Computed values

| crystal | theory | remark | static relative permittivity εr |
|---|---|---|---|
| indium aluminum zirconium oxide glass (In₀.₅₉Al₀.₂₃Zr₀.₁₈O₁.₅₉) | DFT-r2SCAN | a learned potential made the glass | 16.7 |
| Si₀.₅₅₄C₀.₄₄₆:H glass (44 at.% H, density 2.086 g/cm³) | DFT-r2SCAN | a learned potential made the glass | 6.79 |
| amorphous La54Zr32Si14 oxynitride with 43% N | DFT-r2SCAN | a learned potential made the glass | 24.3 |
| silicon aluminum sodium boron oxide glass (Si₀.₅₂Al₀.₂Na₀.₁₆B₀.₁₂O₁.₆) | DFT-r2SCAN | a learned potential made the glass | 5.20 |
| amorphous Al69La20Mg11 oxide | DFT-r2SCAN | a learned potential made the glass | 12.6 |
| indium tin magnesium oxide glass (In₀.₃₅Sn₀.₃₅Mg₀.₃O₁.₅₂₅) | DFT-r2SCAN | a learned potential made the glass | 13.5 |
| hafnium lanthanum aluminum oxide glass (Hf₀.₅₈La₀.₂₅Al₀.₁₇O₁.₇₉) | DFT-r2SCAN | a learned potential made the glass | 18.5 |
| Zr₁₂.₄Hf₁₁.₂Al₁₀Mg₆.₄O₄₃.₃N₁₆.₈ glass | DFT-r2SCAN | a learned potential made the glass | 20.4 |
| indium tin germanium tungsten oxide glass (In₀.₃₈Sn₀.₃₅Ge₀.₁₅W₀.₁₂O₁.₉₃) | DFT-r2SCAN | a learned potential made the glass | 14.5 |
| Se-As-Sn glass (7 at.% As and 7 at.% Sn, balance Se) | DFT-r2SCAN | a learned potential made the glass | 9.93 |
| hafnium titanium silicon tantalum oxide glass (Hf₀.₅₈Ti₀.₂₅Si₀.₁Ta₀.₀₇O₂.₀₃₅) | DFT-r2SCAN | a learned potential made the glass | 19.3 |
| IGZO glass (Ga:Zn:In = 45:36:19) | DFT-r2SCAN | a learned potential made the glass | 14.3 |
| tantalum lanthanum oxide glass (Ta₀.₇La₀.₃O₂.₂) | DFT-r2SCAN | a learned potential made the glass | 20.7 |
| amorphous Sn75Ga16In9 oxide | DFT-r2SCAN | a learned potential made the glass | 13.2 |
| Si₂₇.₂Al₁₁.₁O₄₃.₂N₁₈.₅ glass | DFT-r2SCAN | a learned potential made the glass | 6.53 |
| amorphous Ta51Ti25Hf24 oxide | DFT-r2SCAN | a learned potential made the glass | 21.5 |